Simulation summary

formula & space group & case & experimental value & method & remark & result \\
\hline
C$_2$TaTi & P4/mmm, tetragonal & - & - & PET-OMat-S (machine-learned potential) & - & min. optical phonon freq. at Γ (imag. as negative) 234.6 cm-1 \\
Al$_2$LaO$_6$Ti & P4/mmm, tetragonal & - & - & SevenNet-l3i5 (machine-learned potential) & - & mean atomic volume 10 Å³ per atom \\
monoclinic WO3 & P21/c & +2% biaxial strain in the (001) plane & unstrained WO3 (P21/c): electron mass = 0.9 m_e (298 K, approximate value) & DFT-PBEsol & doubtful & m$_e$* 0.33 m_e \\
trigonal Te & P3$_1$21, trigonal & - & band gap = 0.32 eV (hexagonal, electrical conductivity) & r2SCAN+D3(BJ)-ATM & - & theoretical bandgap energy 0.4 eV \\